Calculated properties

formula & space group & functional & remark & electron effective mass m* [m_0] \\
\hline
Mg$_{3}$Zn$_{3}$Se$_{5}$Te & P3m1, #156 & TASK & - & 0.21 \\
CdCsP & P6$_{3}$/mmc, #194 & PBEsol+D3(BJ) & - & 0.06 \\
TaLiN$_{2}$ & I$\bar{4}$2d, #122 & DFT-PBEsol & - & 0.49 \\
NbTaIn$_{2}$O$_{8}$ & P2, #3 & N12 & - & 1.26 \\
Al$_{4}$GaP$_{5}$ & I$\bar{4}$, #82 & DFT-PBEsol & doubtful & 0.32 \\
Y$_{2}$Mg$_{3}$O$_{6}$ & R3m, #160 & DFT-r2SCAN & doubtful & 0.69 \\
MgCuAgHfTe4 & I-4 & r2SCAN+D3(BJ) & doubtful & 0.47 \\
BiIn$_{2}$RbI$_{6}$ & R3, #146 & HISS & doubtful & 1.36 \\
TiSi$_{2}$C$_{3}$ & P6$_{3}$mc, #186 & TASK & - & 0.79 \\
Cd3HgZn2TeSe5 & Cm & DFT-r2SCAN & - & 0.08 \\
BiNaSeTe & R3m, #160 & DFT-r2SCAN & - & 0.18 \\
kesterite Cu2CdGeS4 & I-4 & r2SCAN+rVV10 & - & 0.14 \\
AcCsTe$_{2}$ & P6$_{3}$/mmc, #194 & MVS & - & 0.52 \\
RhNaTe$_{2}$ & P$\bar{3}$m1, #164 & DFT-r2SCAN & - & 0.23 \\
wurtzite-stannite ZnAg$_{2}$SiS$_{4}$ & - & DFT (LDA) & - & 0.19 \\
Al$_{5}$P$_{3}$As$_{2}$ & C2, #5 & DFT (LDA) & doubtful & 0.32 \\